DFT results

| crystal | symmetry | functional | result |
|---|---|---|---|
| Am<sub>2</sub>MoN<sub>4</sub> (americium molybdenum nitride) | Fddd | r²SCAN | site moments (Am) 5.43 μB; site moments (Mo) 0.09 μB; site moments (N) -0.11 μB |
| Ti<sub>2</sub>TaO<sub>6</sub> (titanium tantalum oxide) | C2/m | r²SCAN+U | elastic constant (C11) 441 GPa; elastic constant (C12) 168 GPa; elastic constant (C13) 185 GPa; elastic constant (C22) 387 GPa; elastic constant (C23) 170 GPa; elastic constant (C33) 353 GPa |
| CaGdAgS<sub>3</sub> (calcium gadolinium silver sulfide) | C2/m | r²SCAN | net magnetic moment 0.0 μB per atom |
| HfIn intermetallic | C2/m | r²SCAN | permittivity at 633 nm (ε1) 1.1; permittivity at 633 nm (ε2) 24 |